Simulation summary

Hf4Ru3Rh [I4/mmm], Mössbauer signal from 99Ru nuclei by r²SCAN -> mean isomer shift against Ru metal -0.09 mm/s